formula & case & functional & remark & p-projected spin magnetization within the atom's PAW sphere [electrons] \\
\hline
monoclinic zirconium oxide & sulfur-on-oxygen substitution, charge +3, spin 1/2, on the O site with 3 Zr at a mean 2.09 Å, about C1 symmetry, nucleus: O with 4 Zr at 2.12 to 2.31 Å, 2.89 Å from the atom with the most spin & hybrid DFT (HSE06) & this charge is never the stable one & 0.018 \\